First-principles data

crystal & symmetry & functional & shortest bond length from Pt to its first coordination sphere [Å] & longest Pt–X distance (X = first-shell neighbor) [Å] \\
\hline
Ru2Co4NiPt & #10 & DFT-PBE & 2.584 & 2.700 \\
CoPt2NiSi4 & #6 & DFT-PBEsol & 2.367 & 2.805 \\
Pt4TiSi3 & #6 & DFT-PBEsol & 2.363 & 2.963 \\
CoPtNi3Al3 & #6 & DFT-PBEsol & 2.549 & 2.769 \\
HfPtS4 & P2/m & PBE+D3(BJ) & 2.415 & 2.439 \\
Ru2PtNiGe4 & #6 & DFT-PBEsol & 2.466 & 3.206 \\